DFT results

Task: estimate the HSE06 result for CsRb3Pd2Te4 in C2 (remark: doubtful: it includes the strain energy of another functional's geometry).
Answer: energy of mixing from Cs2PdTe2 and Rb2PdTe2 in the Immm structure 2.731 meV/atom